Calculated properties

Mo1 Zn1 [Cmme], (001) facet by PBEsol => surface formation energy 1.04 J/m²
Ca1 Cd2 F6 [P-3m1] by r2SCAN => E_form -3.08 eV/atom
Cl1 I2 Na1 Y2 [I4/mmm] by r²SCAN+rVV10 => density ρ 4.41 g/cc, energy relative to competing phases 120 meV per atom, cohesive energy E_c 3.71 eV/atom
Bi16 Ni1 O56 Ti15 [C2] by r2SCAN => atomic volume 12.9 Å³ per atom